Crystal & Symmetry & Case & Theory & Result \\
\hline
MgSc3Ir2 & P4/mmm & - & PBEsol & ρλ figure of merit for basal-plane transport 19.93 10⁻¹⁶ Ω m²; product of resistivity and electron mean free path along the c direction 12.74 10⁻¹⁶ Ω m²; Poisson's ratio ν$_H$ in the Hill approximation 0.247; longitudinal wave speed c$_L$ in a polycrystal 4.376 km s⁻¹; polycrystalline transverse sound velocity 2.536 km s⁻¹; Debye temperature derived from elastic moduli 314.3 K \\
InRh$_2$Si & P4/mmm & using the MgRh$_2$Si cell parameters & r²SCAN & ρλ figure of merit for basal-plane transport 12.04 10⁻¹⁶ Ω m²; product of resistivity and electron mean free path along the c direction 12.20 10⁻¹⁶ Ω m² \\
AgAl & P4/mmm & - & AM05 & ρλ figure of merit for basal-plane transport 8.191 10⁻¹⁶ Ω m²; product of resistivity and electron mean free path along the c direction 8.353 10⁻¹⁶ Ω m² \\
YPdSi2 & R-3m & on the lattice of YPdGe2 & r²SCAN & ρλ figure of merit for basal-plane transport 15.18 10⁻¹⁶ Ω m²; product of resistivity and electron mean free path along the c direction 16.66 10⁻¹⁶ Ω m² \\
AuCuCoSn & P3m1 & P = 10 GPa & PBEsol & ρλ figure of merit for basal-plane transport 10.67 10⁻¹⁶ Ω m²; product of resistivity and electron mean free path along the c direction 14.81 10⁻¹⁶ Ω m² \\
NbTiC$_2$ & P4/mmm & using the ZrTiC$_2$ cell parameters & r2SCAN+D3(BJ)-ATM & ρλ figure of merit for basal-plane transport 10.32 10⁻¹⁶ Ω m²; product of resistivity and electron mean free path along the c direction 9.958 10⁻¹⁶ Ω m² \\
Zr$_3$CN$_2$ & P$\bar{3}$m1 & - & PBEsol & ρλ figure of merit for basal-plane transport 8.664 10⁻¹⁶ Ω m²; product of resistivity and electron mean free path along the c direction 8.633 10⁻¹⁶ Ω m²; Poisson's ratio ν$_H$ in the Hill approximation 0.230; longitudinal wave speed c$_L$ in a polycrystal 8.206 km s⁻¹; polycrystalline transverse sound velocity 4.860 km s⁻¹; Debye temperature derived from elastic moduli 697.7 K \\
CdSc$_2$O & R3m & - & r²SCAN & ρλ figure of merit for basal-plane transport 13.53 10⁻¹⁶ Ω m²; product of resistivity and electron mean free path along the c direction 43.29 10⁻¹⁶ Ω m² \\